Calculated properties

| Crystal | Space group | Case | Method | Result |
|---|---|---|---|---|
| NbSSe3W | Pmn21, orthorhombic | nanosheet, 4 layers thick | r2SCAN+D3(BJ) | mean nearest-neighbour distance 2.475 Å; distance between the outermost atomic planes 22.49 Å; mean interlayer spacing ⟨d⟩ 6.372 Å |
| Co4FePt(10-10) slab | P6/mmm, hexagonal | 13.8 Å thick film | DFT (PBEsol) | mean nearest-neighbour distance 2.338 Å; separation of the film's two opposite outermost atomic planes 12.45 Å; separation of the closest pair of atoms 2.203 Å |
| Ca2MgWN4 | Pmn21 | (010) surface, 12.8 Å film | hybrid DFT (HSE06) | mean nearest-neighbour distance 1.983 Å; separation of the film's two opposite outermost atomic planes 10.34 Å; separation of the closest pair of atoms 1.825 Å |
| Al5NiSc3(10-10) slab | P-62m, hexagonal | 5.8 Å thick film | DFT (r2SCAN) | mean nearest-neighbour distance 2.589 Å; separation of the film's two opposite outermost atomic planes 4.390 Å; separation of the closest pair of atoms 2.515 Å |
| HfO2(010) slab | C2/m, monoclinic | 11.8 Å thick film | hybrid DFT (HSE06) | mean nearest-neighbour distance 1.999 Å; separation of the film's two opposite outermost atomic planes 10.47 Å; separation of the closest pair of atoms 1.923 Å |
| Pt3V2Zn(110) slab | P4/mmm, tetragonal | 5.8 Å thick film | DFT (r2SCAN) | mean nearest-neighbour distance 2.643 Å; separation of the film's two opposite outermost atomic planes 4.253 Å; separation of the closest pair of atoms 2.600 Å |
| AgCu7 | I4/mmm | (100) surface, 5.5 Å film | DFT (r2SCAN) | mean nearest-neighbour distance 2.498 Å; separation of the film's two opposite outermost atomic planes 3.926 Å; separation of the closest pair of atoms 2.429 Å |
| PdTi(010) slab | P21/m, monoclinic | 6.8 Å thick film | DFT (r2SCAN) | mean nearest-neighbour distance 2.652 Å; separation of the film's two opposite outermost atomic planes 4.522 Å; separation of the closest pair of atoms 2.622 Å |
| Ag2CaS2(11-20) slab | P-3m1, trigonal | 6.2 Å thick film | hybrid DFT (HSE06) | mean nearest-neighbour distance 2.592 Å; separation of the film's two opposite outermost atomic planes 4.354 Å; separation of the closest pair of atoms 2.538 Å |
| O6Pb2RuTa(11-20) slab | R-3, rhombohedral | 8.5 Å thick film | DFT (r2SCAN) | mean nearest-neighbour distance 2.000 Å; separation of the film's two opposite outermost atomic planes 9.356 Å; separation of the closest pair of atoms 1.684 Å |
| ordered Mg0.4Zn0.6S0.8Se0.2(010) slab | Cm, monoclinic | 3.9 Å thick film | hybrid DFT (HSE06) | mean nearest-neighbour distance 2.294 Å; separation of the film's two opposite outermost atomic planes 3.137 Å; separation of the closest pair of atoms 2.251 Å |
| CoNi3Pt3(010) slab | Imm2, orthorhombic | 9.0 Å thick film | DFT (PBEsol) | mean nearest-neighbour distance 2.482 Å; separation of the film's two opposite outermost atomic planes 7.308 Å; separation of the closest pair of atoms 2.322 Å |
| C3Si2Ta(110) slab | Cmc21, orthorhombic | 4.9 Å thick film | DFT (r2SCAN) | mean nearest-neighbour distance 1.846 Å; separation of the film's two opposite outermost atomic planes 3.430 Å; separation of the closest pair of atoms 1.799 Å |
| AsAuTe(001) slab | C2/m, monoclinic | 11.8 Å thick film | DFT (PBEsol) | mean nearest-neighbour distance 2.532 Å; separation of the film's two opposite outermost atomic planes 10.53 Å; separation of the closest pair of atoms 2.447 Å |
| InPd2Sr(10-10) slab | P63/mmc, hexagonal | 11.9 Å thick film | DFT (r2SCAN) | mean nearest-neighbour distance 2.787 Å; separation of the film's two opposite outermost atomic planes 10.04 Å; separation of the closest pair of atoms 2.679 Å |
| IrLi4O5(001) slab | I4/m, tetragonal | 7.8 Å thick film | DFT (r2SCAN) | mean nearest-neighbour distance 1.927 Å; separation of the film's two opposite outermost atomic planes 6.106 Å; separation of the closest pair of atoms 1.835 Å |